Computed values

MgHg4SSe4 (#160)
functional: PET-OMAD-S (machine-learned potential)
formation energy from the elements: -0.4 eV per atom